When the Ca–F complex (Ca(La)–F(O)) in rhombohedral perovskite LaAlO3 (charge 0, atom: O with 2 Al at 1.88 to 1.89 Å, 1 Ca at 2.52 Å and 3 La at 2.56 to 2.78 Å, 2.5 Å from the defect) is calculated with PBEsol ΔSCF on r2SCAN geometries (remark: such values missed their lab check), the core-level O 1s binding-energy shift (relative to the perfect crystal) is -0.07 eV.

We ran PBEsol ΔSCF on r2SCAN+rVV10 geometries on an O atom (in MoO2; bonded to Mo) of the adsorbed product of the step O-H* + O-MoO2Cl* → (O)2MoO2* + HCl (earlier: MoO2Cl2 binds at O-H and loses Cl as HCl) on monoclinic HfO2(-111) hydroxylated to 2.3 bridged and 2.3 terminal OH groups/nm² (surface coverage 0.76 nm⁻²) (remark: not checked against measurements; the product may have lower forms) and found that its core-level O 1s binding-energy shift (relative to O bonded to Mo in gaseous MoO2Cl2) is -3.08 eV.

We ran r2SCAN ΔSCF on HSE06 geometries on an O atom (bonded to 4 Hf at 2.06 to 2.50 Å; 2.6 Å from the defect's centre; 4.3 Å into the amorphous HfO2 from the interface) at an O vacancy (charge 0; 5.1 Å into the amorphous HfO2 from the interface) in a stack of amorphous HfO2 on amorphous Al2O3 (remark: atoms' shifts narrowly missed their lab check; one small model of the interface) and found that its core-level O 1s binding-energy shift (relative to the mean line inside the amorphous HfO2 without the defect) is -0.08 eV.

We ran HSE06 ΔSCF on r2SCAN geometries on the O atom (of those within 4 Å) whose 1s level changes most at an O vacancy holding two H (charge 0) in amorphous 3:1:2 indium-gallium-zinc oxide (remark: not checked against measurements; a learned potential made the glass; some sites include a lasting rearrangement of the glass) and found that its core-level O 1s binding-energy shift (relative to its element's mean in the defect-free film, mean over 8 sites) is -0.11 eV, its core-level O 1s binding-energy shift (relative to its element's mean in the defect-free film, lowest of 8 sites) is -0.66 eV, its core-level O 1s binding-energy shift (relative to its element's mean in the defect-free film, highest of 8 sites) is 0.48 eV and its scatter (1σ) of the core-level O 1s binding-energy shift (over 8 sites) is 0.41 eV.

When an O atom (bonded to 1 B at 1.36 Å and 1 Si at 1.67 Å with an angle of 136°; bonded to the added B; 0.3 Å into the Si from the Si/SiO2 interface at the channel's upper face) at a Si dangling bond (backed by two Si and one O) with B in place of the Si (charge 0; 1.0 Å into the Si from the Si/SiO2 interface at the channel's upper face) in a stack of HfO2/SiO2 on Si(001) is calculated with HSE06 ΔSCF (remark: atoms' shifts narrowly missed their lab check; one small model of the interface), the core-level O 1s binding-energy shift (relative to the same atom without the defect) is 0.41 eV.

We ran HSE06 ΔSCF on r2SCAN geometries on the Ga–Y complex (Ga(Al)–Y(Al)) in α-Al2O3 (space group R-3c) (charge -2, atom: O with 2 Al at 1.74 to 1.75 Å and 1 Y at 2.15 Å, 2.1 Å from the defect) (remark: such values missed their lab check) and found that its core-level O 1s binding-energy shift (relative to the perfect crystal) is -2.68 eV.

When substitutional Re on the Mg site (Re(Mg)) in rocksalt MgO (charge -1, atom: O with 5 Mg at 1.98 to 2.08 Å and 1 Re at 2.26 Å, 2.3 Å from the defect) is calculated with PBEsol ΔSCF on r2SCAN geometries (remark: such values missed their lab check), the core-level O 1s binding-energy shift (relative to the perfect crystal) is -0.51 eV.

We ran PBEsol ΔSCF on r2SCAN geometries on the B–H complex (B(Be)–H(i)) in α-BeO (charge 0, atom: O with 1 B at 1.52 Å and 3 Be at 1.67 to 1.73 Å, 1.5 Å from the defect) (remark: such values missed their lab check) and found that its core-level O 1s binding-energy shift (relative to the perfect crystal) is 0.75 eV.

We ran HSE06 ΔSCF on r2SCAN geometries on a vacancy of Zr next to interstitial H in ZrSiO4 (space group I41/amd) (charge -1, atom: O with 1 H at 0.98 Å, 1 Si at 1.64 Å and 1 Zr at 2.31 Å, 1.0 Å from the defect) (remark: such values missed their lab check) and found that its core-level O 1s binding-energy shift (relative to the perfect crystal) is 1.32 eV.

When an O atom (neighbours Zn at 1.96 Å (which has 4 O), Zn at 1.98 Å (4 O), Zn at 2.06 Å (5 O), In at 2.23 Å (6 O)) in In-Zn-O in the amorphous phase (In:Zn at. ratio 1:5) (quenched sample no. 3, free of defects) is calculated with HSE06 ΔSCF on r2SCAN geometries (remark: not checked against measurements; a learned potential made the glass), the core-level O 1s binding-energy shift (relative to its element's mean in the defect-free film) is -0.24 eV.

When an O atom (neighbours Zn at 1.89 Å (which has 4 O), Zn at 1.96 Å (4 O), In at 2.14 Å (5 O); 2.31 Å from the defect) at an O vacancy (charge +2; the missing O was bonded to 2 In and 2 Zn; nearest metals Zn at 2.3 Å, In at 2.3 Å, In at 2.3 Å, Zn at 2.8 Å and Zn at 3.2 Å) in amorphous In-Ga-Zn oxide (In:Ga:Zn = 1:1:2) is calculated with HSE06 ΔSCF on r2SCAN geometries (remark: not checked against measurements; a learned potential made the glass; without the cell's charged background, about 0.2 eV higher per unit of positive charge), the core-level O 1s binding-energy shift (relative to its element's mean in the defect-free film) is -0.17 eV.

We ran r2SCAN ΔSCF on r2SCAN+rVV10 geometries on a surface O atom (bonded to H and 2 La, and to Ta of the adsorbate; 0.1 Å above the adsorbate-free surface's top heavy atom) beside the adsorbed product of the step O-Ta(NtBu)(NEt2)2* + H2O → O-Ta(NtBu)(NEt2)(OH)* + HNEt2 (earlier: Ta(NtBu)(NEt2)3 binds at O-H and loses NEt2 as HNEt2) on hydroxyl-covered hexagonal La2O3(0001) bearing 10.0 OH groups per square nanometer (surface coverage 0.83 nm⁻²) (remark: its lab check passed, but had no case like this; one of several forms of this termination; the surface is metastable, as it has a lower form; the substrate's O line converged slowly; the product may have lower forms; a little less sure, as it converged slowly) and found that its core-level O 1s binding-energy shift (relative to the substrate's own line) is 2.67 eV and its final-state (screening) part of the O 1s shift (relative to the substrate's own line) is 1.24 eV.

When the O atom (of those within 4 Å) whose 1s level changes most at an O vacancy holding one H (charge -1; with two electrons trapped on metals) in amorphous Ga-Zn oxide (Ga:Zn = 1:5) is calculated with HSE06 ΔSCF on r2SCAN geometries (remark: not checked against measurements; a learned potential made the glass; without the cell's charged background, about 0.2 eV higher per unit of positive charge; some sites may ionize in a larger cell; some sites aren't minima in HSE06; most sites are probably less stable than at charge +1), the core-level O 1s binding-energy shift (relative to its element's mean in the defect-free film, mean over 25 sites) is -0.34 eV, the core-level O 1s binding-energy shift (relative to its element's mean in the defect-free film, lowest of 25 sites) is -1.22 eV, the core-level O 1s binding-energy shift (relative to its element's mean in the defect-free film, highest of 25 sites) is 0.96 eV, the core-level O 1s binding-energy shift (relative to its element's mean in the defect-free film, mean over the 3 sites where it's bonded to 1 Ga and 2 Zn) is -0.81 eV, the core-level O 1s binding-energy shift (relative to its element's mean in the defect-free film, mean over the 9 sites where it's bonded to 1 Ga and 3 Zn) is -0.06 eV and the core-level O 1s binding-energy shift (relative to its element's mean in the defect-free film, mean over the 7 sites where it's bonded to 4 Zn) is -0.54 eV.

When an O atom (bonded to 3 Zr at 1.96 to 2.27 Å; 1.7 Å from the defect's centre; 0.5 Å into the amorphous ZrO2 from the interface) at an O vacancy (charge +2; 0.9 Å into the amorphous Al2O3 from the interface) in a stack of amorphous ZrO2 on an amorphous Al2O3 substrate is calculated with HSE06 ΔSCF (remark: atoms' shifts narrowly missed their lab check; one small model of the interface; includes a wider rearrangement of the stack; atoms move off their sites), the core-level O 1s binding-energy shift (relative to the mean line inside the amorphous ZrO2 without the defect) is 0.36 eV.

We ran HSE06 ΔSCF on an O atom (bonded to 1 H at 0.96 Å, 1 Zn at 2.07 Å and 2 Hf at 2.28 to 2.53 Å; bonded to the added H; 0.3 Å into the amorphous In3GaZn2O8 from the interface) at N on O's site with added H (charge +6; 1.2 Å into the amorphous In3GaZn2O8 from the interface) in a stack of amorphous HfO2 on an amorphous In3GaZn2O8 substrate (remark: atoms' shifts narrowly missed their lab check; one small model of the interface; includes a wider rearrangement of the stack; atoms move off their sites) and found that its core-level O 1s binding-energy shift (relative to the same atom without the defect) is 2.52 eV.

When an O atom (bonded to 2 Al at 1.80 to 1.83 Å and 1 Ga at 1.95 Å; 2.6 Å from the defect's centre; 1.2 Å into the amorphous Al2O3 from the interface) at an O vacancy (charge 0; 0.8 Å into the β-Ga2O3 from the interface) in a stack of Al2O3 (amorphous) on Ga2O3(-201) (β phase) is calculated with HSE06 ΔSCF (remark: atoms' shifts narrowly missed their lab check; one small model of the interface; the glass has partly ordered; includes this model's interface dipole), the core-level O 1s binding-energy shift (relative to the mean line inside the β-Ga2O3 without the defect) is 1.03 eV.